Calculations on a slab cut parallel to the (110) plane of AlRu4Ta2Ti (thickness ~9 Å, Ag replacing the outermost Al atoms) with SOGGA yield a work function Φ of 4.72 eV.

Calculations on a (001)-oriented Cu4Pd4Pt surface (I4/mmm, tetragonal) (7.4 Å slab) with DFT-HSE06 yield a work function Φ of 4.92 eV.